Calculated properties

1. MnAl (001) on a Cu (100) substrate: r2SCAN+rVV10 interfacial work of separation 3.25 J m-2, shortest distance across the interface 2.39 Å, ΔΦ (MnAl relative to Cu) -0.195 eV
2. NdS (100) on an YZn (100) substrate: r2SCAN+rVV10 interfacial work of separation 1.40 J m-2, shortest distance across the interface 2.54 Å, ΔΦ (NdS relative to YZn) -1.81 eV
3. Ta (110) on a Ca3WO6 (10-1) substrate: r2SCAN+rVV10 (remark: this method failed a lab check: work of separation) interfacial work of separation 2.53 J m-2
4. R-3m TlBiS2(01-12) on Pnma CuSbS2(001): r2SCAN+rVV10 interfacial work of separation 0.413 J m-2, shortest distance across the interface 2.29 Å, interface dipole Δ -0.310 eV
5. R-3m Y2C(10-14) on C2/c LuNbO4(010): r2SCAN+rVV10 (remark: this method failed a lab check: work of separation) interfacial work of separation 1.48 J m-2
6. Al4C3 (0001) on a MoSe2 (0001) substrate, fit 2: r2SCAN+rVV10 interfacial work of separation 0.408 J m-2, shortest distance across the interface 3.21 Å, interface dipole Δ -0.283 eV
7. AgAuF4 (100) on a Ge (100) substrate, fit 2: r2SCAN+rVV10 interfacial work of separation 2.01 J m-2, shortest distance across the interface 1.77 Å, interface dipole Δ 1.64 eV
8. Ti(0001) on CaF2(111) (fluorite structure): r2SCAN+rVV10 (remark: this method failed a lab check: a work of adhesion's change between two substrates) interfacial work of separation 0.840 J m-2, work of adhesion (capped at twice the metal surface energy) 0.838 J m-2, contact angle 131 °
9. Dy2O2Te (101) on a WSe2 (0001) substrate, fit 2: r2SCAN+rVV10 interfacial work of separation 0.499 J m-2, shortest distance across the interface 3.09 Å, interface dipole Δ -0.700 eV
10. AlF3 (10-14) on a cubic GeTe (110) substrate: r2SCAN+rVV10 interfacial work of separation 0.345 J m-2, shortest distance across the interface 2.54 Å, interface dipole Δ 1.57 eV
11. Ti3Al (0001) on a SnWO4 (010) substrate: r2SCAN+rVV10 (remark: this method failed a lab check: work of separation) interfacial work of separation 1.74 J m-2
12. polar orthorhombic ZrO2 (100) on a HfO2 (001) [Pbca] substrate, fit 3: r2SCAN+rVV10 interfacial work of separation 3.91 J m-2, shortest distance across the interface 2.07 Å, interface dipole Δ -0.548 eV